Task: estimate the GGA-PBEsol result for tetragonal ZrIn2Al (I4/mmm).
Answer: softest optical mode frequency at q = 0 (negative if unstable) 94.84 cm^-1, phonon-limited basal-plane resistivity at room temperature 11.55 μΩ cm, c-axis ρe-ph at room temperature 11.99 μΩ cm, electron-phonon coupling strength λ 0.195 and electron MFP at room temperature 15.75 nm

Q: What does GGA-PBEsol give for orthorhombic CsZnI3 (Cmc21) (at 1.5 GPa)?
A: The softest optical mode frequency at q = 0 (negative if unstable) is 20.24 cm^-1, the mean clamped-ion dielectric constant is 4.410 and the n_avg (long-wavelength limit, mean over directions) is 2.100.

Q: What does r²SCAN give for tetragonal Ti4Fe (I4/m) (at 12 GPa)?
A: The softest optical mode frequency at q = 0 (negative if unstable) is 102.5 cm^-1.

Task: estimate the PET-OMat-S (machine-learned potential) result for tetragonal Sr2MnSnO6 (I4/m) (on the lattice of Sr2TiSnO6).
Answer: softest optical mode frequency at q = 0 (negative if unstable) -59.28 cm^-1

Q: What does r²SCAN+rVV10 give for trigonal ScGe2SbSe5 (P3m1)?
A: The softest optical mode frequency at q = 0 (negative if unstable) is 30.83 cm^-1.

Q: What does HSE06 give for SrMgZn2 (Amm2)?
A: The softest optical mode frequency at q = 0 (negative if unstable) is 71.30 cm^-1.

Task: estimate the HISS result for tetragonal NaAuZn2Sn (I4mm) (on the lattice of SrAuZn2Sn).
Answer: softest optical mode frequency at q = 0 (negative if unstable) 29.98 cm^-1

Q: What does r²SCAN give for ferroelectric orthorhombic HfO2 (+1% biaxial strain in the (100) plane)?
A: The softest optical mode frequency at q = 0 (negative if unstable) is 117.7 cm^-1, the isotropic average of the lattice thermal conductivity tensor at room temperature is 10.04 W m⁻¹ K⁻¹ and the average lattice thermal conductivity of the isotopically pure crystal at room temperature is 10.06 W m⁻¹ K⁻¹.
Experiment gives unstrained HfO2 (phase not stated) a thermal conductivity of 1.73 W/(m K) (ceramic).

Q: What does r²SCAN give for CrPb2 (I4/mmm) (remark: not the ground state)?
A: The softest optical mode frequency at q = 0 (negative if unstable) is 46.29 cm^-1.

Task: estimate the r²SCAN+D4 result for rhombohedral RbZn2BO3Cl2 (R32) (at 6 GPa).
Answer: softest optical mode frequency at q = 0 (negative if unstable) -25.16 cm^-1, mean clamped-ion dielectric constant 2.721, n_avg (long-wavelength limit, mean over directions) 1.649 and ne − no -0.051

Q: What does MACE-MPA-0 (machine-learned potential) give for Heusler TaRu2Al (Fm-3m)?
A: The softest optical mode frequency at q = 0 (negative if unstable) is 177.6 cm^-1.

Q: What does LDA give for NiAs-type BaO?
A: The softest optical mode frequency at q = 0 (negative if unstable) is 88.07 cm^-1.

Q: What does r²SCAN give for orthorhombic SnO2 (Ima2)?
A: The softest optical mode frequency at q = 0 (negative if unstable) is 48.58 cm^-1.

Q: What does GGA-PBEsol give for monoclinic MgHg3SSe2Te (Cm) (+1.2% biaxial strain in the (100) plane)?
A: The softest optical mode frequency at q = 0 (negative if unstable) is 24.36 cm^-1.

Q: What does HSE06+D3(BJ) give for triclinic Au2P2Se3S (P1)?
A: The softest optical mode frequency at q = 0 (negative if unstable) is 50.71 cm^-1.

Task: estimate the SG4 result for tetragonal Ba2HfS2Se2 (I4/mmm).
Answer: softest optical mode frequency at q = 0 (negative if unstable) 55.07 cm^-1

Task: estimate the GGA-PBEsol result for CuIn3Sb2Te2 (P-4m2).
Answer: softest optical mode frequency at q = 0 (negative if unstable) 33.08 cm^-1

Task: estimate the GGA-PBEsol result for AlW3 (P4/mmm).
Answer: softest optical mode frequency at q = 0 (negative if unstable) 74.74 cm^-1

Task: estimate the PET-OMat-S+D3(BJ) (machine-learned potential) result for orthorhombic SnCl3Br (Pmn21) (at 4.5 GPa).
Answer: softest optical mode frequency at q = 0 (negative if unstable) 37.10 cm^-1

Task: estimate the HISS result for CaPdSn (P4/nmm).
Answer: softest optical mode frequency at q = 0 (negative if unstable) 38.29 cm^-1

Q: What does HSE06 give for tetragonal ordered BaSe0.8Te0.2 (I4/m) (on the lattice of Sr5Se4Te)?
A: The softest optical mode frequency at q = 0 (negative if unstable) is 47.36 cm^-1.

Task: estimate the HSE06 result for tetragonal Ti4RhCu3 (P4mm).
Answer: softest optical mode frequency at q = 0 (negative if unstable) 77.03 cm^-1

Task: estimate the HSE06 result for tetragonal HfRuCuSi2 (I-4m2) (+2.25% biaxial strain in the (001) plane).
Answer: softest optical mode frequency at q = 0 (negative if unstable) 109.0 cm^-1

Q: What does r²SCAN give for rhombohedral Ga3AlN3Sb (R3m)?
A: The softest optical mode frequency at q = 0 (negative if unstable) is 37.54 cm^-1.